Calculated properties

α-cristobalite SiO2(101) with 4.9 single silanols per nm², band of the antisymmetric C-H stretch of CH3 bonded to Si (6 modes per cell) at the reacting site before the step O-SiMe3* + [AlMe2(OiPr)]2 → O-Al2Me3(OiPr)2* + SiMe4 (earlier: SiMe3(NMe2) binds at O-H and loses NMe2 as HNMe2), 1.6 nm² cell / rev-vdW-DF2 (remark: such values missed their lab check in r2SCAN+rVV10) / intensity-weighted band center in the harmonic approximation 3010 cm^-1